Simulation summary

Compound, Symmetry, Method, Result
orthorhombic La₃In₄, Cmcm, r2SCAN, "resistivity × MFP, worst axis 67.9 ×10⁻¹⁶ Ω m²"
orthorhombic Y₂RhSi₃, Fmmm, r2SCAN, "resistivity × MFP, worst axis 53.8 ×10⁻¹⁶ Ω m²"
MgRh3, Imm2, r2SCAN, "resistivity × MFP, worst axis 18.2 ×10⁻¹⁶ Ω m²"
monoclinic Ag₅Zn₂Ga₄, C2/m, r2SCAN, "resistivity × MFP, worst axis 16.8 ×10⁻¹⁶ Ω m²"
tetragonal TbMn₂Ge₂, I4/mmm, r2SCAN, "resistivity × MFP, worst axis 38.4 ×10⁻¹⁶ Ω m²"
orthorhombic Ti₄Sb, Imma, r2SCAN, "resistivity × MFP, worst axis 26.5 ×10⁻¹⁶ Ω m²; spin polarization P of the electric current 45 %"
orthorhombic Ta₂WGe₆, C222, r2SCAN, "resistivity × MFP, worst axis 35.5 ×10⁻¹⁶ Ω m²"
LuTc4Ge2, Cmmm, r2SCAN, "resistivity × MFP, worst axis 33.7 ×10⁻¹⁶ Ω m²"
trigonal Mg₂In₇, P3̄1m, r2SCAN, "resistivity × MFP, worst axis 12.3 ×10⁻¹⁶ Ω m²"
tetragonal RhIr₃Ga₄, P4/mmm, r2SCAN, "resistivity × MFP, worst axis 17.9 ×10⁻¹⁶ Ω m²"
hexagonal ZnZr₄N₃, P6₃/mmc, r2SCAN, "resistivity × MFP, worst axis 23.7 ×10⁻¹⁶ Ω m²"
hexagonal Sc₃Mg₃Pd₂Pt, P6̄2m, r2SCAN, "resistivity × MFP, worst axis 29.3 ×10⁻¹⁶ Ω m²"
orthorhombic Ca₂RuIrGe₂, Ibam, r2SCAN, "resistivity × MFP, worst axis 42.6 ×10⁻¹⁶ Ω m²"
tetragonal Ba₂Au₄Zn₃Al, P4̄m2, r2SCAN, "resistivity × MFP, worst axis 27.3 ×10⁻¹⁶ Ω m²"
tetragonal SrPd₂Ga₂, P4/nmm, r2SCAN, "resistivity × MFP, worst axis 30.0 ×10⁻¹⁶ Ω m²"
orthorhombic Co₅Ni₂Rh, Pmmn, r2SCAN, "resistivity × MFP, worst axis 13.2 ×10⁻¹⁶ Ω m²; spin polarization P of the electric current 59 %"
Hf2MnPt, P4/mmm, r2SCAN, "resistivity × MFP, worst axis 10.5 ×10⁻¹⁶ Ω m²; spin polarization P of the electric current 27 %"
Cu2AuGe, Pnma, r2SCAN, "resistivity × MFP, worst axis 18.2 ×10⁻¹⁶ Ω m²"
rhombohedral MgPt₆Ga₈, R3̄, r2SCAN, "resistivity × MFP, worst axis 21.7 ×10⁻¹⁶ Ω m²"
tetragonal SrNi₂Ga₂, I4/mmm, r2SCAN, "resistivity × MFP, worst axis 15.2 ×10⁻¹⁶ Ω m²"
tetragonal ScNb₂Ga₄, I4/mmm, r2SCAN, "resistivity × MFP, worst axis 20.5 ×10⁻¹⁶ Ω m²"
rhombohedral Ca₃Ni₇Sn₂, R3̄m, r2SCAN, "resistivity × MFP, worst axis 42.2 ×10⁻¹⁶ Ω m²"
Ti2NbMo3, Imma, r2SCAN, "resistivity × MFP, worst axis 7.23 ×10⁻¹⁶ Ω m²"
monoclinic Ba₇SrAu₃, Cm, r²SCAN+rVV10, "resistivity × MFP, worst axis 50.3 ×10⁻¹⁶ Ω m²; spin polarization P of the electric current -18 %"
tetragonal InGaSn₂, P4/mmm, r2SCAN, "resistivity × MFP, worst axis 8.24 ×10⁻¹⁶ Ω m²"
monoclinic La₃Au₄Al₂, C2/m, r2SCAN, "resistivity × MFP, worst axis 25.7 ×10⁻¹⁶ Ω m²"
trigonal ScZrZn₂Ga₂, P3̄m1, r2SCAN, "resistivity × MFP, worst axis 26.0 ×10⁻¹⁶ Ω m²"
HfSnS2, R-3m, r2SCAN, "resistivity × MFP, worst axis 24.6 ×10⁻¹⁶ Ω m²"
rhombohedral Sr₃MgPd₈, R3m, r2SCAN, "resistivity × MFP, worst axis 18.1 ×10⁻¹⁶ Ω m²"
hexagonal EuPdIn, P6̄2m, r2SCAN, "resistivity × MFP, worst axis 33.0 ×10⁻¹⁶ Ω m²"
orthorhombic Sr₄Au₃Ge, Pmm2, r2SCAN, "resistivity × MFP, worst axis 41.6 ×10⁻¹⁶ Ω m²"
Mg3InTe4, I-42m, r²SCAN+rVV10, "resistivity × MFP, worst axis 320 ×10⁻¹⁶ Ω m²"